First-principles data

rev-vdW-DF2 gives the S_Se^{0} defect in Hf2S3Se (space group P3m1, no. 156) (simulation box of 24 atoms) a calculated largest energy gap near the Fermi level of 0.658 eV and a calculated HOMO-LUMO energy gap ΔEHL of 0.658 eV.
mBEEF predicts that the Sn_As defect (6-fold site) in As2BaO6 (space group C2/c, no. 15) (1 in every 8 substituted) has a calculated largest energy gap near the Fermi level of 3.881 eV and a calculated HOMO-LUMO energy gap ΔEHL of 0.000 eV.